Calculated properties

Calculations on the (10-10) surface of Nb in P63/mmc (4.7 Å film) with r2SCAN yield an average nearest-neighbour interatomic distance of 2.568 Å, a film thickness measured between the outermost atomic centers of 2.830 Å and a smallest interatomic separation of 2.527 Å.